formula	space group	method	vibrationally corrected HSE06 volume V at T = 300 K [Å3/atom]	fraction of the positive contribution to thermal expansion canceled by modes with negative Grüneisen parameters at 300 K (HSE06) [%]
La2ThSi6CN10	#35	first-order quasi-harmonic phonons in HSE06 (with r2SCAN's k-mesh correction)	12.72	2